Relaxed structures from a DFT study of these cases:
- perovskite SrZrO3 with 4 Hf for Zr in 8 formula units; one quasi-random cell, stress-free
- perovskite SrHfO3; stress-free

They can include metastable forms, forms that only their symmetry keeps from distorting, and reference structures, such as a clean host or a free molecule. Many lattices were held, and may come from another functional. Learned potentials proposed many of the starting structures, and made any amorphous part.

A crystal, started in the perovskite structure (HfSr2ZrO6), relaxed in PBEsol with the lattice free:
{"group": "P-1", "cell": {"a": 8.148, "b": 8.167, "c": 8.167, "alpha": 90.49, "beta": 90.0, "gamma": 90.0}, "sites": [["Hf", "1b", 0, 0, 0.5], ["Hf", "1e", 0.5, 0.5, 0], ["Hf", "1g", 0, 0.5, 0.5], ["Hf", "1h", 0.5, 0.5, 0.5], ["O", "2i", 0.0381, 0.75, 0.5353], ["O", "2i", 0.0385, 0.4646, 0.7491], ["O", "2i", 0.0413, 0.9649, 0.2508], ["O", "2i", 0.0417, 0.2502, 0.0352], ["O", "2i", 0.2492, 0.0459, 0.53], ["O", "2i", 0.25, 0.4728, 0.4551], ["O", "2i", 0.25, 0.9708, 0.9505], ["O", "2i", 0.2508, 0.5485, 0.0265], ["O", "2i", 0.4581, 0.9645, 0.25], ["O", "2i", 0.4586, 0.2509, 0.0349], ["O", "2i", 0.4616, 0.7493, 0.5355], ["O", "2i", 0.4621, 0.465, 0.7499], ["Sr", "2i", 0.2499, 0.7372, 0.2693], ["Sr", "2i", 0.25, 0.2311, 0.2633], ["Sr", "2i", 0.25, 0.7304, 0.7608], ["Sr", "2i", 0.2501, 0.2386, 0.7691], ["Zr", "1a", 0, 0, 0], ["Zr", "1c", 0, 0.5, 0], ["Zr", "1d", 0.5, 0, 0], ["Zr", "1f", 0.5, 0, 0.5]]}

A crystal, started in the perovskite structure (HfSr2ZrO6), relaxed in r2SCAN+rVV10 with the lattice free:
{"group": "P-1", "cell": {"a": 8.165, "b": 8.18, "c": 8.18, "alpha": 89.66, "beta": 90.0, "gamma": 90.0}, "sites": [["Hf", "1a", 0, 0, 0], ["Hf", "1b", 0, 0, 0.5], ["Hf", "1f", 0.5, 0, 0.5], ["Hf", "1h", 0.5, 0.5, 0.5], ["O", "2i", 0.0356, 0.0342, 0.7498], ["O", "2i", 0.0362, 0.7511, 0.5349], ["O", "2i", 0.0402, 0.2488, 0.0342], ["O", "2i", 0.0408, 0.5349, 0.25], ["O", "2i", 0.249, 0.9536, 0.0256], ["O", "2i", 0.25, 0.5292, 0.9522], ["O", "2i", 0.25, 0.0265, 0.4584], ["O", "2i", 0.251, 0.4571, 0.5302], ["O", "2i", 0.4594, 0.2498, 0.0346], ["O", "2i", 0.4599, 0.5344, 0.2511], ["O", "2i", 0.4638, 0.0348, 0.7488], ["O", "2i", 0.4642, 0.75, 0.5345], ["Sr", "2i", 0.2499, 0.2603, 0.7671], ["Sr", "2i", 0.2499, 0.7679, 0.7595], ["Sr", "2i", 0.25, 0.2668, 0.2629], ["Sr", "2i", 0.2501, 0.7622, 0.2676], ["Zr", "1c", 0, 0.5, 0], ["Zr", "1d", 0.5, 0, 0], ["Zr", "1e", 0.5, 0.5, 0], ["Zr", "1g", 0, 0.5, 0.5]]}

A crystal, started in the perovskite structure (HfSr2ZrO6), relaxed in LDA with the lattice free:
{"group": "P-1", "cell": {"a": 8.077, "b": 8.099, "c": 8.1, "alpha": 90.54, "beta": 90.0, "gamma": 90.0}, "sites": [["Hf", "1b", 0, 0, 0.5], ["Hf", "1e", 0.5, 0.5, 0], ["Hf", "1g", 0, 0.5, 0.5], ["Hf", "1h", 0.5, 0.5, 0.5], ["O", "2i", 0.0395, 0.7501, 0.5366], ["O", "2i", 0.04, 0.4632, 0.749], ["O", "2i", 0.0428, 0.9636, 0.2508], ["O", "2i", 0.0433, 0.2502, 0.0367], ["O", "2i", 0.2492, 0.0479, 0.5306], ["O", "2i", 0.25, 0.4721, 0.4533], ["O", "2i", 0.25, 0.9702, 0.9483], ["O", "2i", 0.2508, 0.5505, 0.0271], ["O", "2i", 0.4565, 0.9631, 0.2499], ["O", "2i", 0.4571, 0.251, 0.0363], ["O", "2i", 0.4601, 0.7493, 0.5369], ["O", "2i", 0.4607, 0.4637, 0.7498], ["Sr", "2i", 0.2499, 0.7362, 0.2709], ["Sr", "2i", 0.25, 0.2297, 0.2643], ["Sr", "2i", 0.25, 0.7289, 0.7616], ["Sr", "2i", 0.2501, 0.2378, 0.7706], ["Zr", "1a", 0, 0, 0], ["Zr", "1c", 0, 0.5, 0], ["Zr", "1d", 0.5, 0, 0], ["Zr", "1f", 0.5, 0, 0.5]]}
